First-principles data

As₂MoSe (P1̄) | r²SCAN | bulk modulus: 64 GPa
GeLiNi (P6₃/mmc) | r²SCAN | volume: 12.5 Å³/atom
O₆Sc₅ (C2/m) | r²SCAN | shear modulus: 106 GPa | Young's modulus: 262 GPa
1T-GeTe₂ (P3̄m1) | r2SCAN+rVV10 | volume: 28.4 Å³/atom